Calculated properties

Compound  Space group  Case  Functional  Result
Hf₂IrNi  No. 123  -  PBEsol  density of states within about 0.2 eV of the Fermi level 0.813 states/eV per atom; mean Fermi velocity 3.624 10⁵ m/s
Ge7Si  R3  +2.25% shear strain between [0001] and [1-100]  PBE  density of states within about 0.2 eV of the Fermi level 0.162 states/eV per atom
MgBi  No. 187  (0001) biaxial strain, ε = -1%  LDA  density of states within about 0.2 eV of the Fermi level 0.506 states/eV per atom; mean Fermi velocity 10.53 10⁵ m/s; energy relative to the unstrained cell 0.716 meV/atom; mean in-plane stress, positive in tension -0.456 GPa
HgI  F-43m  -  r²SCAN+D3(BJ)  density of states within about 0.2 eV of the Fermi level 0.818 states/eV per atom; mean Fermi velocity 3.623 10⁵ m/s; energy relative to the I4/mmm structure 405.1 meV/atom